Compound & Space group & System & Functional & Remark & Result \\
\hline
monoclinic SrAlRuO$_5$ & C2/c, #15 & - & r²SCAN & - & ΔE$_f$ -2.37 eV/atom \\
monoclinic ordered CuInSe$_{0.5}$S$_{1.5}$ & C2, #5 & - & Boltzmann equation in r2SCAN & - & wave-like tunneling fraction of the lattice thermal conductivity at 300 K from the Boltzmann transport equation with r2SCAN 1.56 %; maximum-to-minimum directional phonon thermal conductivity ratio at 300 K from the r²SCAN functional 1.2; minimum over directions of the r2SCAN lattice thermal conductivity (LTC) at 300 K 6.27 W/(m K); average frequency-normalised phonon broadening at 300 K at the r2SCAN level 2.8 %; Tr(κ$_L$)/3 at 300 K from DFT (r2SCAN) and the Boltzmann transport equation 6.85 W/(m K) \\
orthorhombic Ho$_3$TlS & Pnma, #62 & - & r2SCAN+rVV10 & 4f moments left out; the magnetic order is undecided & maximum magnetic moment on an individual atom 0.08 μ_B; saturation magnetization 0.07 T; magnitude of the spin polarisation of the Fermi-level density of states 8 % \\
cubic Y$_4$PtZn(100) slab & F$\bar{4}$3m, #216 & - & r²SCAN & - & surface energy σ 1.18 J m-2 \\
Ag2ZnSnTe4 & I-4 & - & r2SCAN+rVV10 & - & total magnetic moment per atom 0.00 Bohr magnetons per atom \\
monoclinic CuGaTeS(221) slab & Cc, #9 & - & r2SCAN+rVV10 & - & surface energy σ 0.59 J m-2 \\
monoclinic K$_2$WO$_4$ & C2/m, #12 & - & r²SCAN & - & modulus of elasticity in shear 10 GPa; Young's modulus E 27 GPa \\
monoclinic Nd$_5$Co$_2$O$_{12}$ & C2/m, #12 & transition: Curie & r2SCAN disordered spins & - & T$_C$^MFA (disordered spins) 148 K \\